We ran ωB97X-D3(BJ) on the gas-phase protolysis transition state [IrF6···CH3CH(CH3)OH]‡ leading to Ir(CH3CH(CH3)O)F5 + HF (quartet path) and found that its Ir-F distance (breaking bond) is 2.47 Å, its Ir-F Mayer bond order (breaking bond) is 0.19, its H-O distance (breaking bond) is 1.76 Å, its H-O Mayer bond order (breaking bond) is 0.05, its Ir-O distance (forming bond) is 2.62 Å and its Ir-O Mayer bond order (forming bond) is 0.13. We ran ωB97X-D3(BJ) on gaseous IrF2⁺ (quintet, cation of: iridium difluoride) and found that its Ir-F distance (center to ligand) is 1.810 Å and its F-Ir-F angle is 180 degrees. We ran ωB97X-D3(BJ) on the reactant complex of the gas-phase ligand exchange IrF6 + Al(CH3)2Cl → IrClF5 + Al(CH3)2F (quartet) and found that its Ir-F distance (bond that the reaction breaks) is 2.06 Å, its Ir-F Mayer bond order (bond that the reaction breaks) is 0.32, its Al-Cl distance (bond that the reaction breaks) is 2.09 Å, its Al-Cl Mayer bond order (bond that the reaction breaks) is 1.23, its Ir-Cl distance (bond that the reaction forms) is 5.10 Å and its Ir-Cl Mayer bond order (bond that the reaction forms) is 0.00.